Calculated properties

Calculations on substitutional scandium on the arsenic site (Sc_{As}) in monoclinic As2Se3 (4e Wyckoff site, 3 Se neighbours, mean distance 2.42 Å) with DFT-HSE06 yield a distance from the Sc atom to its nearest neighbour, Se (charge +2) of 2.59 Å, a displacement of the Sc atom from the lattice site (charge +2) of 1.19 Å, a distance from the Sc atom to its nearest neighbour, Se (charge 0) of 2.55 Å, a displacement of the Sc atom from the lattice site (charge 0) of 0.50 Å, a distance from the Sc atom to its nearest neighbour, Se (charge -1) of 2.62 Å and a displacement of the Sc atom from the lattice site (charge -1) of 0.64 Å. With r2SCAN+rVV10, we obtain for substitutional scandium on the germanium site (Sc_{Ge}) in α-GeSe a distance from the Sc atom to its nearest neighbour, Se (charge +1) of 2.69 Å, a displacement of the Sc atom from the lattice site (charge +1) of 0.46 Å, a distance from the Sc atom to its nearest neighbour, Se (charge -1) of 2.64 Å and a displacement of the Sc atom from the lattice site (charge -1) of 0.47 Å.